Computed values

Within LDA, an antiparallel bilayer of SnS2 on H-MoTe2 in AbA CbA stacking (sites lettered from the bottom, anions in capitals, strained to a common lattice) (remark: not checked against measurements) is found to have an energy relative to AbA BaC stacking of 13.30 meV per unit cell, an interlayer spacing between the facing atomic planes of 2.993 Å, an electrostatic potential step (vacuum above minus below) of -230.9 mV, an interlayer shear mode of rigid layers of 20.8 cm-1 and an interlayer breathing mode of rigid layers of 29.6 cm-1.

Within rev-vdW-DF2 in Quantum ESPRESSO on VASP's geometries, an antiparallel bilayer of PtS2 on H-MoTe2 midway between AbA BaC and AbA CbA stacking (stacking listed bottom to top, anions in uppercase, layers strained to a common in-plane lattice constant) (remark: not checked against measurements; sensitive to the choice of valence shells) is found to have an energy relative to AbA BaC stacking of 23.02 meV per unit cell.

Within HSE06-D3(BJ) on r2SCAN+rVV10 geometries, an antiparallel bilayer of MgCl2 on H-MoTe2 midway between AbA BaC and AbA CbA stacking (stacking listed bottom to top, anions in uppercase, layers strained to a common in-plane lattice constant) (remark: not checked against measurements; sensitive to the layer spacing, which this method didn't relax) is found to have an energy relative to AbA BaC stacking of 19.69 meV per unit cell.